Computed values

1. tetragonal ordered NaIn0.5Ga0.5S2 in I-4, No. 82: DFT (PBEsol) elastic Debye temperature 214.2 K
2. BC8 silicon, +1.5% axial strain in the [001] direction: modified Tersoff (force field) energy relative to the unstrained cell 0.548 meV/atom, uniaxial stress, positive in tension 0.655 GPa
3. orthorhombic Ru2PtAl3 in Cmmm, No. 65: HSE03 density of states within about 0.2 eV of the Fermi level 0.163 states/eV per atom
4. monoclinic Li2YScSe4 in P2/m, No. 10: r2SCAN meta-GGA mean distance from Se to its 6 nearest neighbours 2.800 Å
5. tetragonal HfCuSi2 in P4/nmm, No. 129, (001)-plane biaxial strain: -2.4%: r2SCAN meta-GGA density of states within about 0.2 eV of the Fermi level 0.325 states/eV per atom, energy relative to the unstrained cell 14.37 meV/atom, mean in-plane stress, positive in tension -6.739 GPa
6. CGeSi4 in P3m1: r2SCAN meta-GGA (remark: without LO-TO splitting) highest zone-center phonon 745 cm⁻¹
7. tetragonal Au2AgZn in P4mm, No. 99: PET-MAD-S 1.6 (machine-learned potential) (remark: doubtful: it relaxed to a cell whose proportions differ from the given one's by over 8%) volume 16.6 Å³ per atom
8. monoclinic Rh2AlSi2 in C2/m, No. 12: DFT-LDA density of states within about 0.4 eV of the Fermi level 0.250 states/eV per atom
9. hexagonal CsLaS2 in P6_3/mmc, No. 194: rMS-RPBEl (remark: doubtful: it includes the strain energy of another functional's geometry) formation energy -1.86 eV per atom
10. Rh3Ir in Pm-3m, -3% uniaxial strain along [001]: HSE06 hybrid DFT (remark: without LO-TO splitting) highest zone-center phonon 255 cm⁻¹
11. tetragonal CuHg2AlS4 in I-42m, No. 121: r2SCAN+SOC formation energy -0.61 eV per atom
12. rhombohedral PbMoF6 in R-3m, No. 166, fixed BaMoF6 cell: LDA+SOC density of states within about 0.2 eV of the Fermi level 0.951 states/eV per atom, largest spin moment on one atom 1.627 μB, largest orbital moment on one atom, in size 0.386 μB